Calculated properties

Compound, Symmetry, Method, Result
BaBi3, #221, DFT-r2SCAN, volumetric mass density 9.31 g/cm^3; ΔE vs. competing phases 74 meV/atom; cohesive energy E_c 2.75 eV/atom; electronic DOS g(E_F) 0.52 per eV per atom
Mg2AlB6, #191, DFT-r2SCAN, volumetric mass density 2.84 g/cm^3; ΔE vs. competing phases 0 meV/atom; cohesive energy E_c 5.09 eV/atom; electronic DOS g(E_F) 0.14 per eV per atom
LiAcSb2Se, #8, r²SCAN+rVV10, volumetric mass density 6.85 g/cm^3; ΔE vs. competing phases 36 meV/atom; cohesive energy E_c 3.99 eV/atom; electronic DOS g(E_F) 0.20 per eV per atom
NaPd2S3, #186, r²SCAN+rVV10, volumetric mass density 4.64 g/cm^3; ΔE vs. competing phases 27 meV/atom; cohesive energy E_c 3.84 eV/atom
TaV3H4, #12, DFT-r2SCAN, volumetric mass density 8.28 g/cm^3; ΔE vs. competing phases 46 meV/atom; cohesive energy E_c 4.13 eV/atom; electronic DOS g(E_F) 0.29 per eV per atom
Mo3O9·H2O, #1, DFT-r2SCAN, volumetric mass density 4.15 g/cm^3; ΔE vs. competing phases 4 meV/atom; cohesive energy E_c 5.19 eV/atom
ZnGaAlSe4, I-4, r²SCAN+rVV10, volumetric mass density 4.77 g/cm^3; ΔE vs. competing phases 1 meV/atom; cohesive energy E_c 3.62 eV/atom
Mg2PI, #166, r²SCAN+rVV10, volumetric mass density 3.44 g/cm^3; ΔE vs. competing phases 21 meV/atom; cohesive energy E_c 3.10 eV/atom
AuCu3-type ScGa3, -, DFT-r2SCAN, volumetric mass density 6.25 g/cm^3; ΔE vs. competing phases -45 meV/atom; cohesive energy E_c 3.65 eV/atom; electronic DOS g(E_F) 0.43 per eV per atom
RbTiIO6, #149, DFT-r2SCAN, volumetric mass density 4.03 g/cm^3; ΔE vs. competing phases 22 meV/atom; cohesive energy E_c 4.29 eV/atom
K5Br7, #12, r²SCAN+rVV10, volumetric mass density 2.90 g/cm^3; ΔE vs. competing phases 47 meV/atom; cohesive energy E_c 2.87 eV/atom
Mg3Co2O6, C2/m, DFT-r2SCAN, volumetric mass density 4.74 g/cm^3; ΔE vs. competing phases 138 meV/atom; cohesive energy E_c 4.99 eV/atom
CaAu, Cmcm, DFT-r2SCAN, volumetric mass density 7.81 g/cm^3; ΔE vs. competing phases -43 meV/atom; cohesive energy E_c 3.60 eV/atom; electronic DOS g(E_F) 0.63 per eV per atom
Sc2OCl2, #166, r²SCAN+rVV10, volumetric mass density 3.09 g/cm^3; ΔE vs. competing phases 1 meV/atom; cohesive energy E_c 5.48 eV/atom; electronic DOS g(E_F) 0.28 per eV per atom
barium diazenide, #12, r²SCAN+D3, volumetric mass density 4.78 g/cm^3; ΔE vs. competing phases 56 meV/atom
TcSiP, #8, DFT-r2SCAN, volumetric mass density 6.18 g/cm^3; ΔE vs. competing phases 46 meV/atom; cohesive energy E_c 5.29 eV/atom; electronic DOS g(E_F) 0.13 per eV per atom